Simulation summary

r2SCAN meta-GGA predicts that an O atom (bonded to 2 In and 1 Ga; 2.81 Å from the defect) at an O vacancy (charge +2; the missing O was bonded to 1 In and 2 Ga; nearest metals Ga at 1.9 Å, Ga at 2.0 Å, In at 2.4 Å, Ga at 3.3 Å and Ga at 3.5 Å) in InGaZnO4 (amorphous, low density, 4.75 g/cm³) (remark: such values missed their lab check; a learned potential made the glass) has a quadrupole coupling C_Q of ¹⁷O of 5.36 MHz and a field-gradient asymmetry η of 0.21. HSE06 on r2SCAN geometries gives an O atom (bonded to 2 In and 2 Ga; to 2 In and 1 Ga without the defect; 2.19 Å from the defect) at an O vacancy holding two H (charge +2; as one H on metal and a hydroxyl; the missing O was bonded to 2 Ga and 1 Zn; nearest metals Ga at 1.8 Å, Ga at 1.9 Å, Zn at 2.1 Å, Ga at 2.5 Å and Ga at 3.7 Å) in amorphous In-Ga-Zn-O (In:Ga:Zn = 2:1:1) (remark: such values missed their lab check; a learned potential made the glass) a quadrupole coupling C_Q of ¹⁷O of 2.94 MHz.